AlSiO3 (P-31m, No. 162) was studied in HSE06, where its unit-cell parameter a equals 4.708 Å, its lattice constant c equals 5.590 Å, its mass density equals 3.190 g/cm^3, its average nearest-neighbour interatomic distance equals 1.706 Å and its nearest-neighbor distance averaged over O atoms equals 1.659 Å.

NbAlO4 (Cmmm, No. 65) was studied in HSE06, where its unit-cell parameter a equals 6.356 Å, its unit cell dimension b equals 6.489 Å, its lattice constant c equals 2.977 Å, its mass density equals 4.974 g/cm^3, its average nearest-neighbour interatomic distance equals 1.938 Å and its shortest Nb–neighbor distance in the first coordination shell equals 1.955 Å.

Within r²SCAN+D3(BJ), 1T-PtS2 (P-3m1, No. 164) is found to have a unit-cell parameter a of 3.552 Å, a lattice constant c of 5.079 Å, a mass density of 7.757 g/cm^3, an average nearest-neighbour interatomic distance of 2.387 Å, a shortest S–neighbor distance in the first coordination shell of 2.387 Å and a maximum first-shell bond length around sulfur of 2.387 Å. Experiment gives it a = 3.544, c = 5.029 Å (CdI2 type) and a density of 7.66 g/cm³ (298 K).

Within rVV10, ZnN2F2 (C2/m, No. 12) is found to have a unit-cell parameter a of 5.580 Å, a unit cell dimension b of 3.222 Å, a mass density of 3.093 g/cm^3, an average nearest-neighbour interatomic distance of 1.697 Å, a conventional unit-cell parameter β of 90.64 degrees and a shortest F–neighbor distance in the first coordination shell of 2.092 Å.

Y2S2Te (Immm, No. 71) was studied in HSE06, where its unit-cell parameter a equals 4.190 Å, its unit cell dimension b equals 5.341 Å, its lattice constant c equals 13.49 Å, its mass density equals 4.066 g/cm^3, its average nearest-neighbour interatomic distance equals 2.790 Å and its average distance between Te and its 4 nearest neighbours equals 3.068 Å.

Within r2SCAN, AgLi2NaI4 (I-42m, No. 121) is found to have a unit-cell parameter a of 6.626 Å, a lattice constant c of 13.21 Å, a mass density of 3.737 g/cm^3, an average nearest-neighbour interatomic distance of 2.831 Å, a shortest Na–neighbor distance in the first coordination shell of 3.037 Å and a maximum first-shell bond length around sodium of 3.037 Å.

In4NP3 (R3m, No. 160) was studied in r2SCAN, where its unit-cell parameter a equals 4.022 Å, its lattice constant c equals 39.56 Å, its mass density equals 5.090 g/cm^3 and its average nearest-neighbour interatomic distance equals 2.408 Å.

1T-HfS2 (P-3m1) was studied in HSE06+D3, where its unit-cell parameter a equals 3.616 Å, its lattice constant c equals 6.023 Å, its mass density equals 5.907 g/cm^3, its average nearest-neighbour interatomic distance equals 2.532 Å, its shortest S–neighbor distance in the first coordination shell equals 2.532 Å and its maximum first-shell bond length around sulfur equals 2.532 Å. In experiments on it, a = 3.635 Å (CdI2 type) and the density is 6.03 g/cm³.

MnFeB2 (Amm2) (+3% biaxial strain in the (001) plane) was studied in r2SCAN, where its unit-cell parameter a equals 3.016 Å, its unit cell dimension b equals 3.051 Å, its lattice constant c equals 7.563 Å, its mass density equals 6.318 g/cm^3, its average nearest-neighbour interatomic distance equals 1.989 Å and its shortest Fe–neighbor distance in the first coordination shell equals 2.181 Å.

Be3Fe (P4/mmm, No. 123) (-1.6% uniaxial strain along [110]) was studied in PBEsol (remark: not the ground state), where its unit-cell parameter a equals 3.153 Å, its lattice constant c equals 3.283 Å, its mass density equals 4.217 g/cm^3, its average nearest-neighbour interatomic distance equals 2.215 Å, its shortest Fe–neighbor distance in the first coordination shell equals 2.215 Å and its maximum first-shell bond length around iron equals 2.276 Å.

ZnCaBaS3 (Cmcm, No. 63) was studied in r2SCAN, where its unit-cell parameter a equals 4.081 Å, its unit cell dimension b equals 13.66 Å, its lattice constant c equals 10.60 Å, its mass density equals 3.809 g/cm^3, its average nearest-neighbour interatomic distance equals 2.562 Å and its average distance between Zn and its 4 nearest neighbours equals 2.380 Å.

Within r2SCAN, A15 IrV3 is found to have a unit-cell parameter a of 4.756 Å, a mass density of 10.65 g/cm^3, an average nearest-neighbour interatomic distance of 2.448 Å, a shortest V–neighbor distance in the first coordination shell of 2.378 Å and a maximum first-shell bond length around vanadium of 2.912 Å. When it is measured, a = 4.785 Å (Cr3Si type).

Within HSE06, TlK2Cl3 (Immm, No. 71) (+1% biaxial strain in the (100) plane) is found to have a unit-cell parameter a of 4.485 Å, a unit cell dimension b of 6.464 Å, a lattice constant c of 13.75 Å, a mass density of 3.241 g/cm^3, an average nearest-neighbour interatomic distance of 3.183 Å and a shortest Tl–neighbor distance in the first coordination shell of 3.232 Å.

Within PBEsol, Fe2Si (P-3m1, No. 164) is found to have a unit-cell parameter a of 3.883 Å, a lattice constant c of 4.776 Å, a mass density of 7.443 g/cm^3, an average nearest-neighbour interatomic distance of 2.358 Å, a shortest Fe–neighbor distance in the first coordination shell of 2.344 Å and a maximum first-shell bond length around iron of 2.401 Å. In the lab, it shows a = 4.052 Å (hexagonal). In the lab, Fe2Si (phase not stated) shows a density of 7 g/cm³.

Within r2SCAN, PtCoCuAl2 (Cm) is found to have a unit-cell parameter a of 7.021 Å, a unit cell dimension b of 4.055 Å, a lattice constant c of 5.001 Å, a mass density of 8.666 g/cm^3, an average nearest-neighbour interatomic distance of 2.433 Å and an average distance between Co and its 11 nearest neighbours of 2.564 Å.

ZrHfO4 (I-4m2, No. 119) (-1.5% biaxial strain in the (001) plane) was studied in r2SCAN, where its unit-cell parameter a equals 3.936 Å, its lattice constant c equals 10.80 Å, its mass density equals 6.622 g/cm^3, its average nearest-neighbour interatomic distance equals 2.043 Å, its shortest O–neighbor distance in the first coordination shell equals 2.037 Å and its maximum first-shell bond length around oxygen equals 2.177 Å.

Within r2SCAN, Mo4Nb (P-1, No. 2) is found to have a unit-cell parameter a of 3.181 Å, a unit cell dimension b of 5.270 Å, a lattice constant c of 5.268 Å, a mass density of 9.862 g/cm^3, an average nearest-neighbour interatomic distance of 2.737 Å and an average distance between Nb and its 8 nearest neighbours of 2.770 Å.

Within r2SCAN, NiTa (P4/nmm, No. 129) (+0.75% biaxial strain in the (001) plane) is found to have a unit-cell parameter a of 3.164 Å, a lattice constant c of 5.738 Å, a mass density of 13.86 g/cm^3, an average nearest-neighbour interatomic distance of 2.578 Å, a shortest Ni–neighbor distance in the first coordination shell of 2.578 Å and a maximum first-shell bond length around nickel of 2.621 Å.

TiMnF6 (Fm-3m, No. 225) was studied in HSE06, where its unit-cell parameter a equals 7.954 Å, its mass density equals 2.862 g/cm^3 and its average nearest-neighbour interatomic distance equals 1.896 Å. As measured, TiMnF6 (VF3 type, R-3c) has a density of 3.09 g/cm³ (powder, X-ray density).

Within r2SCAN, Al2Ga5P3Sb4 (R3m, No. 160) is found to have a unit-cell parameter a of 4.142 Å, a lattice constant c of 71.07 Å, a mass density of 4.636 g/cm^3, an average nearest-neighbour interatomic distance of 2.480 Å, a shortest Ga–neighbor distance in the first coordination shell of 2.370 Å and a maximum first-shell bond length around gallium of 2.654 Å.

Within r2SCAN, Ga3InN2As2 (P3m1, No. 156) is found to have a unit-cell parameter a of 3.649 Å, a lattice constant c of 12.31 Å, a mass density of 5.869 g/cm^3 and an average nearest-neighbour interatomic distance of 2.160 Å.

SnZnIn2N4 (Pm, No. 6) was studied in r2SCAN, where its unit-cell parameter a equals 5.610 Å, its unit cell dimension b equals 3.463 Å, its lattice constant c equals 6.009 Å, its mass density equals 6.682 g/cm^3, its average nearest-neighbour interatomic distance equals 2.070 Å and its conventional unit-cell parameter β equals 90.08 degrees.

Within HSE06, K2AgSb (Cmcm) is found to have a unit-cell parameter a of 10.55 Å, a unit cell dimension b of 8.368 Å, a lattice constant c of 6.332 Å, a mass density of 3.658 g/cm^3, an average nearest-neighbour interatomic distance of 3.153 Å and an average distance between K and its 15 nearest neighbours of 3.929 Å.

TaSe2 (R-3m, No. 166) was studied in rVV10, where its unit-cell parameter a equals 3.525 Å, its lattice constant c equals 19.43 Å, its mass density equals 8.071 g/cm^3 and its average nearest-neighbour interatomic distance equals 2.633 Å. As measured, TaSe2 (R-3m) has a = 3.428, c = 19.1 Å (3R, phase reported at Ta excess x 0.03-0.25) and a density of 8.593 g/cm³ (CdCl2 type, powder, X-ray density).